Computed values

Task: estimate the PBEsol result for In2BAl2N5 in R3m, #160 (remark: doubtful).
Answer: relative permittivity εr (electronic contribution, averaged over directions) 6.413 and mean long-wavelength refractive index 2.533

Q: What does PBEsol give for IrSbP in P21/c (+1.5% biaxial strain in the (001) plane) (remark: doubtful)?
A: The relative permittivity εr (electronic contribution, averaged over directions) is 20.20 and the mean long-wavelength refractive index is 4.494.

Task: estimate the PBEsol result for BaCa2SrNb2O9 in P-3m1.
Answer: relative permittivity εr (electronic contribution, averaged over directions) 4.004, mean long-wavelength refractive index 2.001 and Δn (ne − no) -0.200

Q: What does AK13 give for SrSn3O4 in P-62c?
A: The relative permittivity εr (electronic contribution, averaged over directions) is 5.242 and the mean long-wavelength refractive index is 2.290.